Compound, Space group, System, Method, Result
GaIrRuZr(100) slab, "Pmmm, orthorhombic", -, r²SCAN, surface energy σ 2.1 J/m²
Cs2PtSn3, P-62m, (10-10) surface, r²SCAN+rVV10, E_vac − E_F 2.6 eV